Q: What does r²SCAN give for Ag6F12Sb in R-3?
A: The mean phonon frequency (Ag) is 89 cm-1, the mean phonon frequency (Sb) is 234 cm-1 and the mean phonon frequency (F) is 248 cm-1.

Task: estimate the r²SCAN result for FK5La4O16Si4 in I-4.
Answer: mean phonon frequency (K) 152 cm-1, mean phonon frequency (La) 135 cm-1, mean phonon frequency (Si) 588 cm-1, mean phonon frequency (O) 440 cm-1 and mean phonon frequency (F) 207 cm-1